Computed values

| compound | system | functional | remark | result |
|---|---|---|---|---|
| underdense amorphous InGaZnO₄ of density 5.24 g/cm³ | Ga atom (neighbours O at 1.87, 1.96, 2.13 and 2.21 Å; nearest metal Zn at 3.02 Å; 1.76 Å from the defect) with the most spin in its sphere at an O vacancy (charge +1; the missing O was bonded to 2 Ga and 1 Zn; nearest metals Ga at 1.8 Å, Zn at 2.1 Å, Ga at 2.5 Å, In at 3.4 Å and In at 3.7 Å) | r²SCAN | a learned potential made the glass; this form is never the stable one in HSE06 | s contribution to the local spin moment in the PAW sphere 0.170 electrons; p spin population ρp inside the atom's PAW sphere 0.107 electrons; local d spin magnetization in the PAW sphere -0.003 electrons |
| amorphous indium zinc oxide with an atomic In:Zn ratio of 5:1 | In atom (neighbours O at 2.13, 2.19, 2.20, 2.23 and 2.32 Å; nearest metal In at 3.06 Å; 1.85 Å from the defect) with the most spin in its sphere at an O vacancy (charge +1; the missing O was bonded to 3 In; nearest metals In at 1.9 Å, In at 2.0 Å, In at 2.1 Å, In at 3.5 Å and In at 3.8 Å) | r²SCAN | a learned potential made the glass; it may ionize in a larger cell; this form is never the stable one in HSE06 | s contribution to the local spin moment in the PAW sphere 0.043 electrons; p spin population ρp inside the atom's PAW sphere 0.030 electrons; local d spin magnetization in the PAW sphere 0.007 electrons |
| amorphous In-Ga-Zn-O (In:Ga:Zn = 5:1:6) | In atom (neighbours O at 2.10, 2.13, 2.15, 2.17 and 2.20 Å; nearest metal In at 3.09 Å; 4.79 Å from the defect) at an O vacancy (charge +1; the missing O was bonded to 1 In and 3 Zn; nearest metals In at 1.6 Å, Zn at 2.0 Å, Zn at 2.2 Å, Zn at 2.6 Å and Zn at 3.0 Å) | LAK on r²SCAN geometries | a learned potential made the glass; this form is never the stable one in HSE06 | s contribution to the local spin moment in the PAW sphere 0.001 electrons; p spin population ρp inside the atom's PAW sphere 0.001 electrons; local d spin magnetization in the PAW sphere 0.001 electrons |
| amorphous In-Ga-Zn-O (In:Ga:Zn = 4:2:3) | In atom (neighbours O at 2.15, 2.17 and 2.18 Å; H at 1.96 Å; nearest metal In at 2.99 Å; 1.79 Å from the defect) with the most spin in its sphere at an O vacancy holding one H (charge 0; as H on metal; the missing O was bonded to 2 In and 1 Zn; nearest metals In at 1.8 Å, Zn at 2.0 Å, In at 2.2 Å, In at 3.5 Å and Ga at 3.5 Å) | LAK on r²SCAN geometries | a learned potential made the glass; it may ionize in a larger cell; this form is never the stable one in HSE06 | s contribution to the local spin moment in the PAW sphere 0.082 electrons; p spin population ρp inside the atom's PAW sphere 0.059 electrons; local d spin magnetization in the PAW sphere 0.008 electrons |
| amorphous indium zinc oxide with an atomic In:Zn ratio of 1:2 | O atom (neighbours Zn at 2.02 Å (which has 4 O), In at 2.09 Å (6 O), In at 2.11 Å (4 O), Zn at 2.15 Å (5 O); 2.71 Å from the defect) at an O vacancy (charge +1; the missing O was bonded to 4 In; nearest metals In at 1.9 Å, In at 2.1 Å, In at 2.5 Å, Zn at 2.9 Å and In at 2.9 Å) | LAK on r²SCAN geometries | a learned potential made the glass; it may ionize in a larger cell; this form is never the stable one in HSE06 | s contribution to the local spin moment in the PAW sphere 0.007 electrons; p spin population ρp inside the atom's PAW sphere 0.056 electrons |
| amorphous In-Ga-Zn oxide (In:Ga:Zn = 2:3:1) | In atom (neighbours O at 2.14, 2.14, 2.14, 2.22, 2.24 and 2.32 Å; nearest metal Zn at 3.17 Å; 4.65 Å from the defect) at an O vacancy (charge +1; the missing O was bonded to 1 In, 1 Ga and 1 Zn; nearest metals Ga at 1.7 Å, Zn at 2.0 Å, In at 2.1 Å, In at 3.2 Å and Zn at 3.5 Å) | r²SCAN | a learned potential made the glass; this form is never the stable one in HSE06 | s contribution to the local spin moment in the PAW sphere 0.002 electrons; p spin population ρp inside the atom's PAW sphere 0.001 electrons; local d spin magnetization in the PAW sphere 0.000 electrons |
| amorphous In-Ga-Zn oxide (In:Ga:Zn = 1:2:1) | H atom (neighbours Ga at 1.59 Å (which has 3 O), In at 1.97 Å (5 O); nearest O at 2.64 and 2.69 Å) at an O vacancy holding one H (charge 0; as H on metal; the missing O was bonded to 1 In and 2 Ga; nearest metals Ga at 1.9 Å, In at 2.1 Å, Ga at 2.6 Å, Zn at 2.7 Å and In at 3.3 Å) | LAK on r²SCAN geometries | a learned potential made the glass; this form is never the stable one in HSE06 | s contribution to the local spin moment in the PAW sphere 0.002 electrons |
| amorphous In-Ga-Zn-O (In:Ga:Zn = 2:1:1) | H atom (neighbours Ga at 1.74 Å (which has 4 O), In at 1.89 Å (4 O); nearest O at 2.45 and 2.48 Å; H at 2.11 Å) at an O vacancy holding two H (charge +1; as two H on metals; the missing O was bonded to 1 In, 1 Ga and 2 Zn; nearest metals In at 1.8 Å, Zn at 2.2 Å, Zn at 2.2 Å, Ga at 2.3 Å and Zn at 3.5 Å) | HSE06 on r²SCAN geometries | a learned potential made the glass; the structure isn't a minimum in HSE06; this form is never the stable one in HSE06 | s contribution to the local spin moment in the PAW sphere 0.116 electrons |
| amorphous Ga₂O₃ | Ga atom (neighbours O at 1.81, 1.90, 1.92 and 2.03 Å; nearest metal Ga at 2.84 Å; 2.18 Å from the defect) at an O vacancy holding one H (charge 0; as H on metal; the missing O was bonded to 2 Ga; nearest metals Ga at 1.2 Å, Ga at 2.2 Å, Ga at 3.2 Å, Ga at 3.5 Å and Ga at 3.5 Å) | LAK on r²SCAN geometries | a learned potential made the glass; this form is never the stable one in HSE06 | s contribution to the local spin moment in the PAW sphere 0.009 electrons; p spin population ρp inside the atom's PAW sphere 0.014 electrons; local d spin magnetization in the PAW sphere 0.008 electrons |
| amorphous indium zinc oxide with an atomic In:Zn ratio of 1:3 | Zn atom (neighbours O at 1.98, 2.02, 2.03 and 2.18 Å; nearest metal Zn at 2.92 Å; 2.1 Å from the defect) at an O vacancy (charge +1; the missing O was bonded to 4 Zn; nearest metals Zn at 1.9 Å, Zn at 2.1 Å, Zn at 2.3 Å, Zn at 2.4 Å and Zn at 3.4 Å) | LAK on r²SCAN geometries | a learned potential made the glass; the structure isn't a minimum in HSE06; it may ionize in a larger cell; this form is never the stable one in HSE06 | s contribution to the local spin moment in the PAW sphere 0.010 electrons; p spin population ρp inside the atom's PAW sphere 0.011 electrons; local d spin magnetization in the PAW sphere 0.010 electrons |
| amorphous In-Ga-Zn-O (In:Ga:Zn = 3:1:1) | Ga atom (neighbours O at 1.87, 1.91 and 1.96 Å; nearest metal Ga at 2.89 Å; 1.64 Å from the defect) with the most spin in its sphere at an O vacancy holding one H (charge 0; as H on metal; the missing O was bonded to 3 In and 1 Ga; nearest metals Ga at 1.6 Å, In at 2.3 Å, In at 2.5 Å, In at 3.6 Å and Ga at 3.8 Å) | LAK on r²SCAN geometries | a learned potential made the glass; it may ionize in a larger cell; this form is never the stable one in HSE06 | s contribution to the local spin moment in the PAW sphere 0.180 electrons; p spin population ρp inside the atom's PAW sphere 0.090 electrons; local d spin magnetization in the PAW sphere 0.005 electrons |
| amorphous Ga-Zn oxide (Ga:Zn = 5:1) | H atom (neighbours Ga at 1.59 Å (which has 3 O), Ga at 1.90 Å (5 O); nearest O at 2.58 and 2.66 Å) at an O vacancy holding one H (charge 0; as H on metal; the missing O was bonded to 3 Ga; nearest metals Ga at 1.8 Å, Ga at 2.0 Å, Ga at 2.1 Å, Ga at 3.2 Å and Ga at 3.4 Å) | HSE06 on r²SCAN geometries | a learned potential made the glass; it may ionize in a larger cell; this form is never the stable one in HSE06 | s contribution to the local spin moment in the PAW sphere 0.008 electrons |
| amorphous Ga-Zn oxide (Ga:Zn = 1:2) | Ga atom (neighbours O at 1.85, 1.93, 1.97 and 1.99 Å; H at 1.95 Å; nearest metal Zn at 2.90 Å; 1.95 Å from the defect) at interstitial H (charge 0; as H on metal; nearest metals Zn at 1.7 Å, Ga at 1.9 Å, Ga at 2.7 Å, Zn at 2.9 Å and Ga at 2.9 Å) | HSE06 on r²SCAN geometries | a learned potential made the glass; the structure isn't a minimum in HSE06; this form is never the stable one in HSE06 | s contribution to the local spin moment in the PAW sphere -0.008 electrons; p spin population ρp inside the atom's PAW sphere -0.004 electrons; local d spin magnetization in the PAW sphere 0.013 electrons |
| amorphous In-Ga-Zn-O (In:Ga:Zn = 1:3:2) | In atom (neighbours O at 2.04, 2.13, 2.15 and 2.52 Å; nearest metal Ga at 2.92 Å; 2.04 Å from the defect) with the most spin in its sphere at an O vacancy (charge +1; the missing O was bonded to 2 In, 1 Ga and 1 Zn; nearest metals In at 2.0 Å, In at 2.0 Å, Ga at 2.2 Å, Zn at 2.5 Å and Zn at 3.6 Å) | r²SCAN | a learned potential made the glass; this form is never the stable one in HSE06 | s contribution to the local spin moment in the PAW sphere 0.124 electrons; p spin population ρp inside the atom's PAW sphere 0.072 electrons; local d spin magnetization in the PAW sphere 0.004 electrons |
| amorphous In-Ga-Zn-O (In:Ga:Zn = 2:1:2) | O atom (neighbours Ga at 1.92 Å (which has 4 O), In at 2.11 Å (5 O), In at 2.21 Å (4 O); 3.25 Å from the defect) at an O vacancy (charge +1; the missing O was bonded to 3 In and 1 Zn; nearest metals In at 2.0 Å, Zn at 2.1 Å, In at 2.2 Å, In at 2.6 Å and Zn at 3.6 Å) | r²SCAN | a learned potential made the glass; this form is never the stable one in HSE06 | s contribution to the local spin moment in the PAW sphere 0.004 electrons; p spin population ρp inside the atom's PAW sphere 0.036 electrons |
| amorphous gallium zinc oxide with an atomic Ga:Zn ratio of 1:5 | Ga atom (neighbours O at 1.81, 1.84, 1.86 and 1.89 Å; nearest metal Zn at 2.83 Å; 3.3 Å from the defect) at interstitial H (charge 0; as H on metal; nearest metals Zn at 1.6 Å, Zn at 1.7 Å, Zn at 2.6 Å, Zn at 2.7 Å and Ga at 3.3 Å) | HSE06 on r²SCAN geometries | a learned potential made the glass; the structure isn't a minimum in HSE06; this form is never the stable one in HSE06 | s contribution to the local spin moment in the PAW sphere -0.001 electrons; p spin population ρp inside the atom's PAW sphere -0.002 electrons; local d spin magnetization in the PAW sphere 0.001 electrons |